DFT results

compound & space group & system & functional & remark & result & expt. \\
\hline
NbTa$_2$CN$_2$ & P$\bar{6}$m2 & using the NbW$_2$CN$_2$ cell parameters & GGA-PBEsol & - & electron-phonon resistivity at 300 K 16.4 micro-ohm cm & - \\
B2 MgPd & - & - & MACE-MPA-0 (machine-learned potential) & - & formation energy -0.74 eV/atom & - \\
LiHgP & F-43m & - & PET-OMAD-S (machine-learned potential) & - & polycrystalline longitudinal sound velocity 3.772 km s⁻¹; transverse elastic wave velocity in the polycrystal 2.088 km s⁻¹; Debye temperature Θ$_D$ from the average sound velocity 261.8 K & - \\
TaMo$_2$ & I4/mmm & - & PET-OMAD-S (machine-learned potential) & - & Voigt–Reuss–Hill shear modulus 83.67 GPa; isotropic Young's modulus in the Voigt–Reuss–Hill (VRH) scheme 224.3 GPa; elastic modulus C$_{11}$ 388.1 GPa; elastic modulus C$_{12}$ 158.6 GPa; elastic modulus C$_{13}$ 162.3 GPa; elastic modulus C$_{33}$ 369.8 GPa & - \\
CaGeN$_2$ & R$\bar{3}$m & - & GGA-PBEsol & - & orientationally averaged effective hole mass (harmonic average) 0.818 mₑ & - \\
HfTiN2 & R3m & - & PET-MAD-S 1.6 (machine-learned potential) & - & Voigt–Reuss–Hill shear modulus 76.75 GPa; isotropic Young's modulus in the Voigt–Reuss–Hill (VRH) scheme 202.6 GPa; elastic modulus C$_{11}$ 296.5 GPa; elastic modulus C$_{12}$ 145.3 GPa; elastic modulus C$_{13}$ 122.1 GPa; elastic modulus C$_{33}$ 311.7 GPa & - \\
magnesium germanium nitride (MgGeN$_2$) & P3m1 & - & GGA-PBEsol & - & wavenumber of the lowest-lying optical phonon at the Brillouin zone centre (negative if imaginary) 154.9 cm^-1 & - \\
purple plague (AuAl2) & Fm-3m & - & GGA-PBEsol & without LO-TO splitting & highest-frequency Γ mode without LO–TO splitting 264 cm^-1 & - \\
NiWMoAl & F$\bar{4}$3m & - & GGA-PBEsol & - & atomic volume 14.1 Å3/atom & - \\
scheelite-type strontium molybdate & I4$_1$/a & - & GGA-PBEsol & - & orientationally averaged effective hole mass (harmonic average) 2.441 mₑ; Voigt–Reuss–Hill shear modulus 33.64 GPa; isotropic Young's modulus in the Voigt–Reuss–Hill (VRH) scheme 87.31 GPa; elastic modulus C$_{11}$ 120.1 GPa; elastic modulus C$_{12}$ 61.82 GPa & shear modulus 33 GPa, Young's modulus 87 GPa, C11 115.4 GPa (tetragonal), C12 59.9 GPa (tetragonal) \\
cubic sodium selenoantimonate & - & biaxial ε$_∥$ = +0.5%, (001) plane & revPBE & - & energy difference ΔE with respect to the unstrained lattice 0.134 meV per atom; average in-plane stress (tensile positive) 0.143 GPa & - \\
Al$_2$PAs & R$\bar{3}$m & - & GGA-PBEsol & without LO-TO splitting & highest-frequency Γ mode without LO–TO splitting 324 cm^-1 & - \\